DFT results

| Compound | Symmetry | System | Theory | Remark | Result | experiment |
|---|---|---|---|---|---|---|
| InScTe2 | #187 | 4/4 superlattice | PBEsol | - | formation energy -0.76 eV per atom | - |
| CuNb5 | #65 | - | PBEsol | - | density of states within about 0.4 eV of the Fermi level 0.999 states/eV per atom | - |
| CdInSi2Sr4 | #25 | 1/1 superlattice | r²SCAN-L | - | volume 31.7 Å³ per atom | - |
| AuCdTi2 | #25 | 3/3 superlattice | rMS-RPBEl | doubtful: it includes the strain energy of another functional's geometry | formation energy -0.27 eV per atom | - |
| Ta3Ag | P4/mmm | - | EAM (force field) | - | volume 18.3 Å³ per atom | - |
| CaNiPdGeSi | Pma2 | 2 + 2 superlattice | HSE06 | - | formation energy -0.68 eV per atom | - |
| CaIr2O6Sr | #38 | 1/1 superlattice | vdW-DF-cx | - | computed band gap 0.00 eV | - |
| Ag2AsMg2P | #99 | 3/3 superlattice | r²SCAN+D3(BJ) | - | formation energy -0.35 eV per atom | - |
| Al2Ga2N2PAs | Cm | 2 + 2 superlattice | r2SCAN | - | volume 15.6 Å³ per atom | - |
| SrPt3B | P4mm | - | HSE06 | - | density of states within about 0.4 eV of the Fermi level 0.289 states/eV per atom | - |
| Al2NTi2 | #166 | - | r2SCAN | - | density 3.784 g/cm³; mean distance to the nearest neighbour 2.293 Å; lattice constant a 2.972 Å; lattice constant c 28.17 Å; mean distance from Al to its 10 nearest neighbours 2.884 Å | - |
| α-tin(II) sulfide | - | - | LDA | doubtful: it includes the strain energy of another functional's geometry | formation energy -0.55 eV per atom | formation enthalpy = -101 kJ/mol (orthorhombic) |
| TiFe2Ga | P4/mmm | - | r2SCAN | doubtful: it relaxed to a cell whose proportions differ from the given one's by over 8% | longitudinal speed of sound in a polycrystal 5.692 km/s; transverse speed of sound in a polycrystal 3.325 km/s; elastic Debye temperature 464.5 K | - |
| Ag2GeSTe2 | #36 | - | MS-B86bl | doubtful: the gap is so narrow that the bands may be crossed or inverted | computed band gap 0.11 eV | - |
| InOPZn | #26 | - | r2SCAN | - | lattice constant a 3.886 Å; lattice constant b 6.204 Å; lattice constant c 5.891 Å; density 5.312 g/cm³; mean distance to the nearest neighbour 2.156 Å; mean distance from In to its 2 nearest neighbours 2.214 Å | - |
| LaFeC2 | Cc | - | PBEsol | - | magnetic moment 0.22 μB per atom | - |
| GeMnNd | #129 | - | r2SCAN | not the ground state | magnetic moment 2.82 μB per atom | - |
| MoPt2Co | Cmcm | - | SOGGA11 | doubtful: it includes the strain energy of another functional's geometry | formation energy -0.24 eV per atom | - |
| SnY | #63 | - | HSE06 | - | computed band gap 0.00 eV | - |
| PRuSe | #14 | - | PBEsol | - | volume 16.1 Å³ per atom | - |
| CuGaNSr | #129 | - | mBEEF | doubtful: it includes the strain energy of another functional's geometry | formation energy -0.51 eV per atom | - |
| Ba2ZrPbO6 | C2/m | - | PBEsol | doubtful | hole mass (harmonic mean over directions) 1.768 m_e | - |
| CoNiSi2V2 | #164 | 2/2 superlattice | PET-OMat-S (machine-learned potential) | - | shear modulus (Hill average) 73.09 GPa; Young's modulus (Hill average) 194.0 GPa; Poisson's ratio (Hill average) 0.327; longitudinal speed of sound in a polycrystal 6.686 km/s; transverse speed of sound in a polycrystal 3.389 km/s; elastic Debye temperature 494.1 K | - |
| SSeSr4Te2 | #25 | - | PBEsol | - | formation energy -1.91 eV per atom | - |